C-type Y₂O₃, nitrogen–nitrogen defect pair (N_{O}–N_{O}), charge +1, C2 symmetry, local vibrational mode: the only one, mainly a stretch of N-N
functional: PBEsol at r2SCAN's lattice
remark: its lab check passed, but had no case like this
harmonic wavenumber ν̃: 1086 cm-1